h-boron nitride (P63/mmc), Pd-on-B substitution by DD-RSH-CAM → dNN(Pd–N) at q = -2 2.05 angstrom, magnitude of the Pd displacement from its lattice site for defect charge -2 1.16 angstrom, dNN(Pd–N) at q = -3 2.09 angstrom, magnitude of the Pd displacement from its lattice site for defect charge -3 1.42 angstrom
wurtzite AlN (P63mc), Pd on Al's site by HSE06 → dNN(Pd–N) at q = -1 2.12 angstrom, magnitude of the Pd displacement from its lattice site for defect charge -1 0.06 angstrom, dNN(Pd–N) at q = -2 2.15 angstrom, magnitude of the Pd displacement from its lattice site for defect charge -2 0.28 angstrom, dNN(Pd–N) at q = -3 2.17 angstrom, magnitude of the Pd displacement from its lattice site for defect charge -3 0.37 angstrom
beta-silicon nitride, interstitial Pd by r²SCAN → dNN(Pd–N) at q = +2 2.42 angstrom, dNN(Pd–N) at q = +1 2.42 angstrom, dNN(Pd–N) at q = 0 2.41 angstrom, dNN(Pd–Si) at q = -2 2.39 angstrom